Simulation summary

At the LAK on r2SCAN geometries level, an O atom (bonded to 1 In and 2 Ga; 3.60 Å from the defect) at an O vacancy (charge 0; the missing O was bonded to 1 In and 2 Ga; nearest metals Ga at 1.6 Å, Ga at 1.6 Å, In at 2.3 Å, Ga at 3.5 Å and Ga at 3.8 Å) in amorphous 2:3:1 indium-gallium-zinc oxide (remark: such values missed their lab check; a learned potential made the glass) shows a NQCC C_Q for ¹⁷O of 3.90 MHz.
At the LAK on r2SCAN geometries level, an O atom (bonded to 3 Ga; 3.01 Å from the defect) at an O vacancy holding two H (charge +2; as one H on metal and a hydroxyl; the missing O was bonded to 1 In and 2 Ga; nearest metals Ga at 1.9 Å, In at 2.2 Å, Ga at 2.5 Å, Ga at 2.8 Å and Ga at 3.6 Å) in amorphous In-Ga-O with In:Ga = 1:2 (remark: such values missed their lab check; a learned potential made the glass) shows a NQCC C_Q for ¹⁷O of 5.56 MHz.
According to r2SCAN, an O atom (bonded to 1 In and 2 Ga; 3.17 Å from the defect) at interstitial H (charge -1; as H on metal; nearest metals Zn at 1.8 Å, In at 1.8 Å, In at 2.7 Å, Zn at 3.3 Å and Zn at 3.3 Å) in amorphous In-Ga-Zn oxide (In:Ga:Zn = 3:2:1) (remark: such values missed their lab check; a learned potential made the glass; usually not the lowest form at this charge) has a NQCC C_Q for ¹⁷O of 5.52 MHz and a quadrupolar asymmetry of 0.50.
At the HSE06 on r2SCAN geometries level, an O atom (bonded to 1 In and 3 Zn; 3.94 Å from the defect) at an O vacancy holding two H (charge +2; as one H on metal and a hydroxyl; the missing O was bonded to 2 In and 2 Zn; nearest metals In at 2.1 Å, Zn at 2.1 Å, Zn at 2.4 Å, In at 2.8 Å and Zn at 3.0 Å) in amorphous In-Zn-O with In:Zn = 1:2 (remark: such values missed their lab check; a learned potential made the glass) shows a NQCC C_Q for ¹⁷O of 3.21 MHz.
At the LAK on r2SCAN geometries level, an O atom (bonded to 3 In; 3.14 Å from the defect) at an O vacancy (charge 0; the missing O was bonded to 4 In; nearest metals In at 1.9 Å, In at 2.1 Å, In at 2.3 Å, In at 2.8 Å and In at 3.9 Å) in amorphous form of In2O3 (remark: such values missed their lab check; a learned potential made the glass; the structure isn't a minimum in HSE06; it may ionize in a larger cell) shows a NQCC C_Q for ¹⁷O of 5.19 MHz.
According to r2SCAN, an O atom (bonded to 3 In and 1 Ga; 3.44 Å from the defect) at an O vacancy (charge 0; the missing O was bonded to 1 In and 2 Zn; nearest metals Zn at 1.6 Å, In at 1.6 Å, Zn at 1.9 Å, Ga at 3.4 Å and Ga at 3.6 Å) in amorphous 1:2:1 indium-gallium-zinc oxide (remark: such values missed their lab check; a learned potential made the glass) has a NQCC C_Q for ¹⁷O of 2.07 MHz and a quadrupolar asymmetry of 0.55.
According to LAK on r2SCAN geometries, an O atom (bonded to 2 Ga and 1 Zn; 3.80 Å from the defect) at interstitial H (charge -1; as a hydroxyl; nearest metals Zn at 2.4 Å, Ga at 2.5 Å, In at 2.6 Å, Zn at 2.7 Å and Zn at 2.7 Å) in amorphous 1:4:1 indium-gallium-zinc oxide (remark: such values missed their lab check; a learned potential made the glass; it may ionize in a larger cell; metals trap two of the electrons, and in HSE06 such forms are almost never as stable as charge +1) has a NQCC C_Q for ¹⁷O of 4.18 MHz.
According to HSE06 on r2SCAN geometries, an O atom (bonded to 1 In and 2 Ga; to 2 In and 2 Ga without the defect; 2.62 Å from the defect) at interstitial H (charge +1; as a hydroxyl; nearest metals Ga at 2.5 Å, In at 2.5 Å, Ga at 2.7 Å, In at 2.7 Å and Ga at 3.0 Å) in amorphous In-Ga-O with In:Ga = 3:1 (remark: such values missed their lab check; a learned potential made the glass; includes a lasting rearrangement of the glass) has a NQCC C_Q for ¹⁷O of 4.41 MHz.